## F at the coincidence interface of Ir(111) with Ti-terminated TiN(111), most stable interstitial site, one solute atom per 1.02 nm², matched at 16:13 surface cells, rotated by 13.9°, TiN strained by 0.8% and 0.8%
r²SCAN results
remark: not checked against measurements; an idealized interface, with no sites tried inside the TiN
E_seg relative to a substitutional site in bulk Ir (negative if bound): -3.01 eV

## the gas-phase reaction Si(CH3)3(N(CH3)2) + SiF(OH)(OSiH3)2 → Si(CH3)3(OSiF(OSiH3)2) + HN(CH3)2, second reactant: a molecular model of a silanol beside a fluoride; surface modeled: silica
transition-state theory with Eckart tunneling on PBE0-D3(BJ)//ωB97X-D3(BJ) results
remark: not checked against measurements
log10 k at 100 °C (high-pressure limit, k in cm³ molecule⁻¹ s⁻¹): -20.7
log10 k at 200 °C (high-pressure limit, k in cm³ molecule⁻¹ s⁻¹): -20.1
log10 k at 300 °C (high-pressure limit, k in cm³ molecule⁻¹ s⁻¹): -19.7
log10 k at 400 °C (high-pressure limit, k in cm³ molecule⁻¹ s⁻¹): -19.4

## boron-doped wurtzite Al0.67Sc0.33N (16.7% of cation sites), (0001) film at -3% biaxial strain, one quasi-random Al24Sc16B8N48 cell, lowest unconstrained path found for polarization reversal in 48 formula units
r²SCAN results
remark: not checked against measurements; the path passes a structure below both polar states
polarization reversal barrier: 18.0 meV per formula unit

## 2H-MoSe2 (P63/mmc), Sn on Se's site
G0W0@r²SCAN + r²SCAN+rVV10 relaxation energies results
remark: not converged with the cell's size; not checked against measurements
(1-/2-) CTL above the VBM: 0.99 eV

## Ni solute at the Σ5(210)[001] STGB in fcc Ag, one solute atom per 0.75 nm²
GGA-PBEsol results
remark: only its sign in r2SCAN was checked against measurements
Rice-Wang change in work of separation per solute atom, solute left in its as-cleaved position (negative if embrittling): 0.74 eV

## adsorbed MoOCl4 on 4H-SiC(0001):OH with every surface Si site bearing one OH, coverage 1.02 per nm², intact
RPBE-D3//r²SCAN+rVV10 results
remark: not checked against measurements; the gap nearly closes, so it's sensitive to the cell and method; an idealized termination
adsorption energy, negative when adsorption is favourable: -0.55 eV

## gas-phase reaction MoCl5(SMe2) → MoCl5 + Me2S
PBE0-D3(BJ) results
r(Mo-S), leaving ligand, reactant geometry: 2.644 Å
overall Wiberg-Mayer bond order between the leaving ligand and the rest of the complex: 0.40
relaxed force constant of the bond that breaks: 71 N/m
total Bader charge of the departing ligand in the reactant complex: 0.21 e
non-ZPE-corrected dissociation energy to fragments in their unrelaxed geometries: 143 kJ mol⁻¹

## polar orthorhombic (Pca21) ZrO2 with Sc on 6.25% of the cation sites and Ta on 6.25% of the cation sites, stress-free, one quasi-random Zr28Sc2Ta2O64 cell, uniform polarization reversal through the tetragonal structure
r²SCAN results
remark: not checked against measurements
polarization reversal barrier: 44.2 meV per formula unit
ΔE(reversed − initial), same dopant site occupancy: -0.7 meV per formula unit
spontaneous polarisation along c, taken as half the switched charge: 51.8 μC cm⁻²

## boron-doped wurtzite Al0.75Sc0.25N (8.33% of cation sites), (0001) film at +3% biaxial strain, one quasi-random Al32Sc12B4N48 cell
r²SCAN results
remark: not checked against measurements
static dielectric tensor component ε_11 = ε_22 at constant strain (3 ∥ c): 10.15
κ_33 (static, fixed strain): 14.17

## reaction [Sc(H2O)7]³⁺ + HO2⁻ ⇌ [Sc(HO2)(H2O)5]²⁺ + 2 H2O in aqueous solution, ligand, in any protonation state: peroxide
PBE0-D3(BJ)/SMD//B3LYP-D4 with no outer waters results
remark: the same calculation in ωB97M-V/SMD missed its lab check; the method's mean absolute error on like measurements is 8.8 log units
lg K for complex formation at 25 °C: 24.6

## hydroxylated monoclinic HfO2(-111), with 2.3 terminal OH and 2.3 bridging OH per nm², reaction O-H* + AlMe2(OiPr) → O-AlMe(OiPr)* + CH4 (first ligand exchange), 1.31 nm² cell
RPBE//r²SCAN+rVV10 results
remark: r2SCAN+rVV10 missed its lab check on barriers
energy barrier relative to the adsorbed reactants: 0.55 eV
relative energy of the TS (separated reactants = 0): -0.36 eV
reverse activation energy relative to the adsorbed products: 2.04 eV

## gas-phase dissociative electron attachment e⁻ + c-C4F7 → C4F6⁻ (SMILES FC1(F)[C]C(F)(F)C1(F)F) + F, parent molecule: heptafluorocyclobutyl radical
r²SCAN-D4//ωB97X-D3(BJ) results
remark: not checked against measurements
thermochemical threshold E_th(0 K): 2.27 eV

## diamond cubic Si, Sb-vacancy complex (V(Si)–Sb(Si)), charge 0, spin 1/2, about Cs symmetry, nucleus: Sb with 3 Si at 2.57 to 2.59 Å, part of the defect, 3.58 Å from the atom with the most spin
r²SCAN on HSE06 geometries results
remark: the ground state is unsure; the isotropic part lacks core polarization; in a test radical the isotropic part was over 25% off the all-electron value
A_iso(¹²¹Sb): 436 MHz
anisotropic HFCC A_dip(¹²¹Sb) (with A∥ = A_iso + 2A_dip): -12.5 MHz

## decomposition of surface-bound NiO(CH2CHCH2) to surface-bound Ni(CH2CHCH2) and oxygen adatom on Ni(111)
rev-vdW-DF2 results
remark: this method puts whole depositions too far uphill
reaction energy at infinite separation of the adsorbed species: 0.22 eV

## SiO2 on 4H-SiC(11-20), added F atom (bonded to 1 Si at 1.59 Å; 0.5 Å into the amorphous SiO2 from the interface) at a Si dangling bond (backed by three C) with added F (charge 0; 0.2 Å into the 4H-SiC from the interface) in a stack
HSE results
remark: one small model of the interface
IAO partial charge on F in the ground state: -0.52 e

## bare W(110), reaction HfI4 → HfI3* + I* at a full inhibitor layer of acetic acid (bound by AcOH → C2H3O2* + ½ H2; 7.4 per nm²), 1.48 nm² cell, gas at 10 Pa
transition-state theory on r²SCAN+rVV10 results
remark: not checked against measurements; from a constrained structure, not a true saddle; the final products' energy is unknown; with estimated vibrations
log₁₀ of the net reaction rate per surface site (s⁻¹) at 150 °C, side reactions ignored: -45.3
log₁₀ of the net reaction rate per surface site (s⁻¹) at 250 °C, side reactions ignored: -37.0
log₁₀ of the net reaction rate per surface site (s⁻¹) at 350 °C, side reactions ignored: -31.4